Computed values

Within DFT-PBEsol, zinc atoms randomly occupying rhodium lattice sites in cubic Rh [Fm-3m] (5.8 per 100 lattice sites) is found to have a density of 12.4 g/cm³ and a volume change from the perfect crystal with as many sites (uncertain by 0.5 points or more) of 0.0 %.
Within DFT-PBEsol, fluorine atoms randomly occupying ruthenium lattice sites in cubic RuAl [Pm-3m] (11.8 per 100 lattice sites, or 24% of the Ru sites) (remark: the lattice partly rebuilt itself on relaxing) is found to have a density of 6.67 g/cm³ and a volume change from the perfect crystal with as many sites (uncertain by 0.5 points or more) of 2.6 %.
Random vacancies on the Al sublattice of hexagonal Al3Y [P63/mmc] (6.2 per 100 lattice sites, or 8% of the Al sites) was studied in DFT-PBEsol, where its density equals 3.58 g/cm³ and its volume change from the perfect crystal with as many sites (uncertain by 0.5 points or more) equals -1.3 %.
Randomly placed Mg atoms on Al sites in NiAl [Pm-3m] (11.8 per 100 lattice sites, or 24% of the Al sites) was studied in DFT-PBEsol, where its density equals 5.84 g/cm³ and its volume change from the perfect crystal with as many sites (uncertain by 0.5 points or more) equals 3.7 %.
Within r²SCAN+rVV10, tetragonal (P42/nmc) HfO2 with Y on 3.12% of the cation sites and H on 1.56% of the anion sites (stress-free, one quasi-random Hf31YO63H cell) is found to have a density of 10.406 g/cm³ and an effective polar phonon frequency of 137 cm-1.
Within DFT-PBEsol, manganese atoms randomly occupying molybdenum lattice sites in cubic Mo [Im-3m] (12.0 per 100 lattice sites, begun with parallel moments) (remark: from only two cells) is found to have a density of 10.2 g/cm³ and a volume change from the perfect crystal with as many sites (uncertain by 0.5 points or more) of -2.9 %.
polar orthorhombic (Pca21) Hf0.5Zr0.5O2 with Sr on 6.25% of the cation sites and compensating vacancies on 3.12% of the O sites ((001) film at +2% biaxial strain, one quasi-random Hf15Zr15Sr2O62 cell) was studied in r²SCAN+rVV10, where its density equals 7.734 g/cm³ and its effective polar phonon frequency equals 275 cm-1.
Within DFT-PBEsol, indium atoms randomly occupying silicon lattice sites in orthorhombic TiSi2 [Fddd] (11.9 per 100 lattice sites, or 18% of the Si sites) is found to have a density of 4.95 g/cm³ and a volume change from the perfect crystal with as many sites (uncertain by 0.5 points or more) of 9.7 %.
Within DFT-PBEsol, germanium atoms randomly occupying tantalum lattice sites in cubic Ta [Im-3m] (6.0 per 100 lattice sites) is found to have a density of 16.7 g/cm³ and a volume change from the perfect crystal with as many sites (uncertain by 0.5 points or more) of -0.9 %.
Within DFT-PBEsol, niobium atoms randomly occupying copper lattice sites in cubic Cu [Fm-3m] (2.9 per 100 lattice sites) is found to have a density of 9.27 g/cm³ and a volume change from the perfect crystal with as many sites (uncertain by 0.5 points or more) of 2.4 %.
Within DFT-PBEsol, antisite disorder in PtAl2 [Fm-3m] (long-range order parameter 0.74, where 1 is ordered and 0 random) is found to have a density of 7.94 g/cm³ and a volume change from the perfect crystal with as many sites (uncertain by 0.5 points or more) of 1.7 %.
m-Hf0.5Zr0.5O2 (space group P21/c) with substitutional La at 12.5% and Ti at 6.25% of cation sites plus charge-compensating vacancies at 3.12% of O sites (stress-free, one quasi-random Hf13Zr13La4Ti2O62 cell) was studied in r²SCAN+rVV10, where its density equals 7.511 g/cm³ and its effective polar phonon frequency equals 308 cm-1.
solid Ho(C5H4SiMe3)3 (C5H4SiMe3 has SMILES C[Si](C)(C)c1cc[cH-]c1) (molecular crystal, space group Pbca, 8 formula units per primitive cell) was studied in rev-vdW-DF2, where its density equals 1.495 g/cm³, its shortest lattice constant equals 8.129 Å, its middle lattice constant equals 22.008 Å and its longest lattice constant equals 28.640 Å.
Platinum atoms randomly occupying copper lattice sites in tetragonal CuAl2 [I4/mcm] (2.9 per 100 lattice sites, or 9% of the Cu sites) was studied in DFT-PBEsol, where its density equals 4.88 g/cm³ and its volume change from the perfect crystal with as many sites (uncertain by 0.5 points or more) equals 0.9 %.
Within rev-vdW-DF2, solid Zr(C8H14NO2)2(NEt2)2 (C8H14NO2 has SMILES COCCN=C(C)C=C(C)[O-]) (molecular crystal, space group P21/c, 4 formula units per primitive cell) is found to have a density of 1.306 g/cm³ and a lattice constant along the unique axis of 11.291 Å.
solid Al2(C4H11OSi)2(CH2SiMe3)4 (C4H11OSi has SMILES C[Si](C)(C)C[O-], CH2SiMe3 has SMILES C[Si](C)(C)[CH2-]) (molecular crystal, space group P-1, 2 formula units per primitive cell, hypothetical packing copied from the Ga analogue) was studied in rev-vdW-DF2, where its density equals 1.031 g/cm³ and its lowest optical phonon wavenumber at Γ equals 19 cm-1.